Computed values

r²SCAN shifted to the HSE06 gap gives Gd2GeO5 (C2/c) a refractive index at long wavelengths of 1.86, an electronic permittivity of 3.46, a refractive index at 589 nm of 1.89, a birefringence at long wavelengths of 0.022, a birefringence at 589 nm of 0.023 and a Abbe number of 47. Experimentally, Gd2GeO5 (P21/c) has a refractive index of 1.941.
r²SCAN+rVV10 shifted to the HSE06 gap gives C4N2S2BrCl (Pnma) a refractive index at long wavelengths of 2.15, an electronic permittivity of 4.60, a refractive index at 589 nm of 2.47, a birefringence at long wavelengths of 0.958, a birefringence at 589 nm of 1.554 and an onset of direct absorption at 1 per μm of 2.47 eV.
r²SCAN shifted to the HSE06 gap gives Li₂ScReN₄ (I2₁2₁2₁) a refractive index at long wavelengths of 2.41, an electronic permittivity of 5.80, a refractive index at 589 nm of 2.55, a birefringence at long wavelengths of 0.093, a birefringence at 589 nm of 0.119 and a Abbe number of 13.
r²SCAN shifted to the HSE06 gap predicts that K₃Rh₃NpS₈ (R-3m) has a refractive index at long wavelengths of 2.66, an electronic permittivity of 7.07, a refractive index at 589 nm of 2.97, a birefringence at long wavelengths of 0.402, a birefringence at 589 nm of 0.612 and an onset of direct absorption at 1 per μm of 2.27 eV.
r²SCAN shifted to the HSE06 gap predicts that Na₆MgS₄ (P6₃mc) has a refractive index at long wavelengths of 1.88, an electronic permittivity of 3.52, a refractive index at 589 nm of 1.94, a birefringence at long wavelengths of 0.008, a birefringence at 589 nm of 0.008 and a Abbe number of 18.
r²SCAN+rVV10 shifted to the HSE06 gap gives C₆H₁₂CuN₂O₈ (Fdd2) a refractive index at long wavelengths of 1.60, an electronic permittivity of 2.55, a refractive index at 589 nm of 1.61, a birefringence at long wavelengths of 0.156, a birefringence at 589 nm of 0.166 and a Abbe number of 53.
r²SCAN shifted to the HSE06 gap predicts that SrBe₂As₂ (P-3m1) has a refractive index at long wavelengths of 2.99, an electronic permittivity of 8.96, a refractive index at 589 nm of 3.55, a birefringence at long wavelengths of 0.157, a birefringence at 589 nm of 0.538 and an onset of direct absorption at 1 per μm of 2.12 eV.
r²SCAN shifted to the HSE06 gap + SOC predicts that Ca₂PbGeCl₈ (P2/m) has a refractive index at long wavelengths of 1.91, an electronic permittivity of 3.67, a refractive index at 589 nm of 1.97, a birefringence at long wavelengths of 0.050, a birefringence at 589 nm of 0.055 and a Abbe number of 21.
r²SCAN+rVV10 shifted to the HSE06 gap gives Cu2MoSe4 (I-42m) a refractive index at long wavelengths of 3.03, an electronic permittivity of 9.15, a refractive index at 589 nm of 4.21, a birefringence at long wavelengths of 0.231, a birefringence at 589 nm of 0.149 and an onset of direct absorption at 1 per μm of 1.82 eV.
r²SCAN shifted to the HSE06 gap predicts that Lu₁₁Y₅O₂₄ (P1) has a refractive index at long wavelengths of 1.91, an electronic permittivity of 3.67, a refractive index at 589 nm of 1.94, a birefringence at long wavelengths of 0.001, a birefringence at 589 nm of 0.002 and a Abbe number of 47.
r²SCAN shifted to the HSE06 gap gives SrAl₂SiO₆ (C2/c) a refractive index at long wavelengths of 1.61, an electronic permittivity of 2.60, a refractive index at 589 nm of 1.63, a birefringence at long wavelengths of 0.038, a birefringence at 589 nm of 0.039 and a Abbe number of 66.
r²SCAN+rVV10 shifted to the HSE06 gap predicts that C₂H₇N₃O₃ (Pna2₁) has a refractive index at long wavelengths of 1.75, an electronic permittivity of 3.07, a refractive index at 589 nm of 1.81, a birefringence at long wavelengths of 0.434, a birefringence at 589 nm of 0.520 and a Abbe number of 17.
r²SCAN+rVV10 shifted to the HSE06 gap gives Sr₃S₂Cl₂ (C2/m) a refractive index at long wavelengths of 1.82, an electronic permittivity of 3.31, a refractive index at 589 nm of 1.86, a birefringence at long wavelengths of 0.051, a birefringence at 589 nm of 0.060 and a Abbe number of 25.
r²SCAN+rVV10 shifted to the HSE06 gap predicts that Ca₂SnBr₆ (P-31m) has a refractive index at long wavelengths of 1.97, an electronic permittivity of 3.89, a refractive index at 589 nm of 2.05, a birefringence at long wavelengths of 0.070, a birefringence at 589 nm of 0.078 and a Abbe number of 17.
r²SCAN+U shifted to the HSE06 gap gives V₃O₄F₂ (P-1) a refractive index at long wavelengths of 2.51, an electronic permittivity of 6.28, a refractive index at 589 nm of 3.18, a birefringence at long wavelengths of 0.584, a birefringence at 589 nm of 1.320 and an onset of direct absorption at 1 per μm of 1.79 eV.
r²SCAN+rVV10 shifted to the HSE06 gap predicts that Sc₂OBr₂ (C2/m) has a refractive index at long wavelengths of 2.75, an electronic permittivity of 7.54, a refractive index at 589 nm of 2.56, a birefringence at long wavelengths of 0.376, a birefringence at 589 nm of 1.196 and an onset of direct absorption at 1 per μm of 0.77 eV.